Simulation summary

We ran r²SCAN on orthorhombic RbCuHfS<sub>3</sub> (space group Cmcm, no. 63) and found that its energy separation to the next conduction band at the CBM is 0.14 eV, its minimum VB1–VB2 splitting over states near the VBM is 0.31 eV, its lowest hole effective mass in any crystal direction is 0.33 m₀, its effective hole mass m<sub>h</sub>* along the direction of largest mass is 31.01 m₀, its magnitude of the exchange splitting of the valence band edge is 0.00 eV and its energy separation between the highest and second-highest valence bands at the VBM k-point is 0.37 eV.